DFT results

Compound, Symmetry, Theory, Result
CrPd14Ga, P4/mmm, r2SCAN, bare plasma frequency ωpl 4.38 eV; root-mean-square Fermi velocity 2.96 ×10⁵ m/s; ρ0λ product 9.02 ×10⁻¹⁶ Ω m²; minimum plasma energy ħω_p 3.97 eV; largest intraband plasma frequency 4.56 eV; ρλ product along the best axis 8.44 ×10⁻¹⁶ Ω m²
MnNiPt6, "P4/mmm, tetragonal", r2SCAN, E_form -0.29 eV/atom
Sc6GeSi2S3, "C2/m, monoclinic", HSE06, computed bandgap 0.00 eV
Na2AgCuCl4, "Pmn21, orthorhombic", r2SCAN+rVV10, EFG tensor eigenvalue Vzz for Cu 7.14 ×10²¹ V/m²; asymmetry parameter η of the Cu EFG tensor 0.32; Cu NQCC (absolute value) 38.0 MHz; max. NQR freq. (Cu) 19.3 MHz
Sc4Ir5In, P4/mmm, r2SCAN, volume-specific absorption cross-section σ_abs/V of a small sphere in H₂O (400–700 nm) 20 μm²/μm³; volume-specific absorption cross-section σ_abs/V of a small sphere in H₂O (700–1350 nm) 4.7 μm²/μm³
RuRh2PtGa4, R-3m, r2SCAN, avg. Bader charge (Ru) -0.62 e; avg. Bader charge (Rh) -0.59 e; avg. Bader charge (Pt) -0.95 e; avg. Bader charge (Ga) 0.68 e
Sc5GeSe5, "C2/m, monoclinic", r2SCAN, occupation n_4p per Se atom 4.8; centre of gravity of the occupied Se 4p states with respect to the Fermi energy -4.09 eV
ZnTa2(P2O7)3, "P21/c, monoclinic", r2SCAN, effective mass of electrons 8.10 m_0
Ca6ZnAl, I4/mmm, r2SCAN, volume-specific absorption cross-section σ_abs/V of a small sphere in H₂O (400–700 nm) 51 μm²/μm³; volume-specific absorption cross-section σ_abs/V of a small sphere in H₂O (700–1350 nm) 5.1 μm²/μm³
AgSe, "P-1, triclinic", r2SCAN, E_form -0.06 eV/atom
BaRhRuO6, "P312, trigonal", HSE06, computed lowest direct bandgap 1.24 eV
Co3Pa(BO3)4, "C2, monoclinic", r2SCAN+U, average Bader volume per Co atom 8.8 Å^3; average Bader volume per Pa atom 15.7 Å^3; average Bader volume per B atom 1.5 Å^3; average Bader volume per O atom 12.8 Å^3